[Cu(C$_7$H$_3$NO$_4$)(H$_2$O)$_2$]⁰(aq), square pyramidal, doublet, ligand bound by 2 carboxyl O and 1 ring N; ligand, in any protonation state: dipicolinate by ωB97M-V/SMD//B3LYP-D4 with no outer waters => WBI(Cu–N_ring) 0.27, Wiberg bond order between copper and the coordinated carboxyl oxygen 0.20, WBI_min(Cu–OH2) 0.07, maximum copper–water bond order (Wiberg) 0.16
[Cu(C$_7$H$_6$N$_2$)(OH)]⁰(aq), linear, singlet, ligand bound by 1 ring N, protonated at ring N; ligand, in any protonation state: benzimidazole by ωB97M-V/SMD//B3LYP-D4 with no outer waters => WBI(Cu–N_ring) 0.28, Wiberg index for the copper–hydroxide bond 0.30